DFT results

Calculations on the cleavage of the Si-N bond in Si(NHSiH3)2(OH)-NHSiH3 (Si3N4 cluster model) by aqueous F⁻ in the presence of NH4⁺ (3 further explicit waters, etchant at 1 mol/L, its parts already together, associative path) with ωB97M-V/SMD//B3LYP-D4 (remark: this method missed its lab check) yield an electronic energy of the first transition state relative to the separated reactants (Si-F forms) of -30.4 kJ/mol, an electronic energy of the first intermediate relative to the separated reactants (adduct) of -52.2 kJ/mol, an electronic energy of the second transition state relative to the separated reactants (H transfer) of -21.0 kJ/mol, an electronic energy of the second intermediate relative to the separated reactants (adduct) of -47.6 kJ/mol and an electronic energy of the third transition state relative to the separated reactants (Si-N breaks) of -31.2 kJ/mol.